First-principles data

3C-SiC [F-43m], Ni on Si's site, 3C polytype, charge 0, spin 1, about Cs symmetry, nucleus: Si with 4 C at 1.88 to 1.90 Å, 3.1 Å from the atom with the most spin, mean of 2 alike | HSE06 (remark: the isotropic part lacks core polarization) | isotropic hyperfine constant a(²⁹Si) -8.28 MHz | anisotropic HF interaction constant b for ²⁹Si (defined by A∥ = a + 2b) -0.53 MHz